Q: What does optB88-vdW//r2SCAN+rVV10 give for the reaction O-H* + Mo(C6H6)2 → O-Mo(C6H6)(C6H6·H)* at a full inhibitor layer of acetic acid (bound by AcOH + OH* → C2H3O2* + H2O; 3.4 per nm²) on amorphous SiO2 with 4.1 OH/nm² (A = 1.45 nm² per cell) (remark: not checked against measurements; one patch of a glass that a learned potential made; the slab has a lower form)?
A: The barrier height measured from the adsorbed state is 2.55 eV.

Q: What does HSE06-D3(BJ)//r2SCAN+rVV10 with a CCSD(T) cluster correction give for the reaction GeH4(g) → GeH3* + H* (dissociative adsorption) at two bonded surface atoms (bare Si and bare Si) on H/Si(110) surface, H-covered everywhere but the reaction site (A = 1.25 nm² per surface cell) (remark: r2SCAN+rVV10 missed its lab check on barriers)?
A: The ΔE‡ (from the adsorbed state) is 0.55 eV, the ETS relative to separated reactants is 0.21 eV, the ΔE‡_rev is 2.74 eV and the energetic span of the reaction path (largest rise from any state to a later one) is 0.55 eV.